First-principles data

crystal & symmetry & system & theory & product of resistivity and electron mean free path along the c direction [10⁻¹⁶ Ω m²] \\
\hline
HfAgZn & P4/nmm & - & r2SCAN meta-GGA & 14.97 \\
AlCoB & P4/nmm & - & r2SCAN meta-GGA & 11.07 \\
TiHfAu & P-3m1 & fixed TiNbAu cell & r2SCAN meta-GGA & 9.858 \\
SrLa2YRu & P4/mmm & - & r2SCAN meta-GGA & 27.02 \\
ScAg2Zn3 & P6/mmm & on the lattice of ScPd2Zn3 & DFT (PBEsol) & 10.00 \\
LaCuSn3 & I4mm & - & DFT (PBEsol) & 37.40 \\
Rh₃P₂ & P-4m2 & - & DFT (PBEsol) & 13.55 \\
SrTiPt & P4/nmm & fixed SrHfPt cell & DFT (PBEsol) & 115.5 \\
MoGeAs & P4/nmm & - & r2SCAN meta-GGA & 18.80 \\
SrTi₂Pt₂ & I4/mmm & - & r2SCAN meta-GGA & 22.44 \\
BaMg₂ZnGa & I4mm & - & r2SCAN meta-GGA & 14.70 \\
LaIr₂B₂C & I4/mmm & - & DFT (PBEsol) & 16.38 \\